First-principles data

According to HSE06 on r2SCAN geometries, an O atom (bonded to 1 In, 1 Ga and 1 Zn; 2.91 Å from the defect) at an O vacancy holding one H (charge -1; as H on metal; the missing O was bonded to 1 Ga and 2 Zn; nearest metals Zn at 1.6 Å, Ga at 1.6 Å, Zn at 2.2 Å, Zn at 2.6 Å and In at 3.3 Å) in amorphous oxide with a metal composition of In:Ga:Zn = 2:1:1 (remark: such values missed their lab check; a learned potential made the glass; the structure isn't a minimum in HSE06; it may ionize in a larger cell; metals trap two of the electrons, and in HSE06 such forms are almost never as stable as charge +1) has a NQCC C_Q for ¹⁷O of 4.52 MHz.

According to B3LYP-D4/C-PCM with 12 explicit outer waters, [Au(S2O3)(H2O)]− in water (linear, singlet, ligand bound by 1 S; ligand, in any protonation state: thiosulfate) has a ⟨r(Au–S_lig)⟩ of 2.280 Å, an average Au–Ow bond distance of 2.112 Å, a hydrogen-bond number NHB (donor: solute, acceptor: outer waters) of 2 and a number of hydrogen bonds accepted from outer-sphere water molecules of 8.

At the HSE06-D3(BJ)//r2SCAN+rVV10 level, the reaction C2H2(g) → C2H2* (addition to dangling bonds; one C atom bonds to each site) at two top atoms that surface each other across a trough (bare Ge and bare Ge) on otherwise H-terminated Si(110) (surface cell area 1.25 nm²) (remark: r2SCAN+rVV10 missed its lab check on barriers; a lower path may exist) shows an activation energy from the adsorbed state of 0.11 eV, an ETS − E(separated reactants) of -0.10 eV, an activation energy of the reverse reaction of 2.26 eV and a ΔE‡_overall, largest rise from any state to a subsequent one of 0.11 eV.

According to RPBE on r2SCAN geometries, W impurity in ZrN [Fm-3m, cubic] (chemical potentials bounded by the elemental phases or spontaneous vacancy formation, competing compounds not considered) (remark: not checked against measurements) has an equilibrium Ea for interstitial diffusion from the ground-state site, Zr-rich of 8.46 eV and an equilibrium Ea for interstitial diffusion from the ground-state site, N-rich of 10.43 eV.

At the HSE06 level, a Si dangling bond back-bonded to two O atoms and one Si atom near the SiO2/Si0.75Ge0.25(110) interface (Si0.75Ge0.25 strained to Si) (1.4 Å into the amorphous SiO2 from interface 1, total charge 0, reaction: Si• + NH3 → Si-NH2 + H) (remark: one path at one site in one model; the released atom ends up bonded, not free; an end point may not be fully relaxed; not checked against measurements) shows an energy change from the isolated neutral dangling bond and gaseous NH3 to the initial state of 0.48 eV.

At the LAK on r2SCAN geometries level, an O atom (bonded to 2 Ga and 2 Zn; 3.11 Å from the defect) at interstitial H (charge -1; as a hydroxyl; nearest metals Zn at 2.4 Å, Ga at 2.6 Å, Ga at 2.7 Å, Zn at 3.0 Å and Ga at 3.0 Å) in amorphous oxide with a metal composition of In:Ga:Zn = 1:1:2 (remark: such values missed their lab check; a learned potential made the glass; metals trap two of the electrons, and in HSE06 such forms are almost never as stable as charge +1) shows a NQCC C_Q for ¹⁷O of 1.82 MHz.

At the r2SCAN+rVV10//rev-vdW-DF2 level, Zn-covered Rh(111) surface (atomic Zn adlayer) (1.01 nm² surface supercell) (remark: not checked against measurements; lies above a mixture of thinner and denser layers in rev-vdW-DF2; the slab's lower magnetic state isn't used) shows a mean adsorption energy per adsorbate at 4.0 per nm² (negative values mean binding) of -2.30 eV, a mean adsorption energy per adsorbate at 6.0 per nm² (negative values mean binding) of -2.36 eV, a mean adsorption energy per adsorbate at 7.9 per nm² (negative values mean binding) of -2.39 eV, a mean adsorption energy per adsorbate at 9.9 per nm² (negative values mean binding) of -2.44 eV, a mean adsorption energy per adsorbate at 11.9 per nm² (negative values mean binding) of -2.47 eV and a mean adsorption energy per adsorbate at 13.9 per nm² (negative values mean binding) of -2.52 eV.

At the r²SCAN level, tantalum at the Σ3 (112)[1-10] symmetric tilt grain boundary in fcc copper (solute coverage of one atom per 0.63 nm²) (remark: not checked against measurements) shows an E(solute at its most stable site on either fracture surface) − E(solute on a substitutional site in bulk Cu) of -0.14 eV.